With transition-state theory on rev-vdW-DF2//r2SCAN+rVV10, we obtain for HfCl4 adsorbed on a full inhibitor layer of (dimethylamino)trimethylsilane (bound by SiMe3(NMe2) + H* → SiC3H9* + C2H7N; 3.1 per nm²), less one molecule per cell, on hydroxylated m-HfO₂(1̄11) (2.3 terminal OH/nm², 2.3 bridging OH/nm²) (1.31 nm² cell) (remark: not checked against measurements; the reference layer relaxed to a lower form; with estimated vibrations) a kB T² d ln k_des/dT for molecular desorption at 250 °C of 1.91 eV, a log10 of the first-order rate constant for molecular desorption in s⁻¹ at 150 °C of -3.7, a log10 of the first-order rate constant for molecular desorption in s⁻¹ at 250 °C of 0.6 and a log10 of the first-order rate constant for molecular desorption in s⁻¹ at 350 °C of 3.6.